At the r²SCAN+U level, monoclinic CuMn(SeO$_{4}$)$_{2}$ (C2/m, #12) shows an E(VB) − E(VB−1) in the spin channel of the valence-band maximum of 0.30 eV.
At the r²SCAN+U level, monoclinic Ag$_{4}$Ni$_{3}$Sb$_{2}$O$_{10}$ (C2/m, #12) shows an E(VB) − E(VB−1) in the spin channel of the valence-band maximum of 0.02 eV.
According to r²SCAN+U, SrMoO3 (C2/m) has an E(VB) − E(VB−1) in the spin channel of the valence-band maximum of 0.00 eV.
At the r²SCAN+U level, tetragonal CrZrF$_{6}$ (I4/mmm, #139) shows an E(VB) − E(VB−1) in the spin channel of the valence-band maximum of 1.08 eV.